Calculated properties

ordered Cd0.5Hg0.5S [P-4m2], -2.25% biaxial (001) strain at constant perpendicular cell length by MACE-MPA-0 (machine-learned potential) → minimum optical phonon frequency ω_min at the Γ point (imaginary modes negative) 25.98 cm^-1
Al2CsGe2La [Pmm2], (001) biaxial strain, ε = +2.4% by SevenNet-0 (machine-learned potential) → energy relative to the unstrained structure 5.577 meV/atom, mean in-plane normal stress in the tension-positive convention 1.310 GPa
Co2NiPt [Cmmm] by PET-OMat-S (machine-learned potential) → compression modulus 178 GPa
NaRb5Se3 [P-62m] by PBE+D3(BJ) (remark: doubtful: it includes the strain energy of another functional's geometry) → formation energy from the elements -0.9 eV/atom
ordered Hg0.125Zn0.875Se0.125Te0.875 [Pm] by PET-OMat-S (machine-learned potential) → mean atomic volume 30 Å^3/atom
Sr3MgCoO6 [R-3c], spins alternating (0001) planes by DFT (PBEsol) → mass density 5.291 g/cm3, mean nearest-neighbour distance 2.084 Å
O2SnZn [P4mm] by r2SCAN+rVV10 → electron effective mass 0.52 mₑ
ordered SnS0.5Se1.5 [P3m1], fixed Pt2SSe3 cell by rev-vdW-DF2 → mean nearest-neighbour distance 2.624 Å, mean Sn-site bond distance (CN = 6) 2.632 Å
ordered Cd0.4Hg0.2Zn0.4S [Cm], uniaxial [010] strain of +1%, laterally clamped by DFT (PBE) → mean nearest-neighbour distance 2.449 Å, smallest first-neighbour distance of zinc 2.358 Å, maximum first-shell Zn–neighbour separation r_max 2.413 Å
ordered In0.75Ga0.25N [Pm], +3% uniaxial strain parallel to [010] by DFT (r2SCAN) → maximum first-shell Ga–neighbour separation r_max 2.062 Å, average lateral strain -0.896 %
half-Heusler PtSbSc [F-43m] by DFT (r2SCAN) → mean atomic volume 21 Å^3/atom
BGaP2 [P-6m2] by r2SCAN+SOC (remark: doubtful) → directionally averaged hole effective mass (harmonic mean) 0.686 mₑ